compound, space group, method, interband part of Im ε(ω) at a photon energy of 3 eV, interband part of Im ε(ω) at a photon energy of 5 eV
Sc₄RuRh₂, R3̄m, r2SCAN, 12, 12
Sc₂ZrRh₅B₂, P4/mbm, r2SCAN, 16, 14
Hf₂Ni₅Cu₂, C2/m, r2SCAN, 15, 8.5
YSnBi, Cmcm, r2SCAN+rVV10, 15, 7.3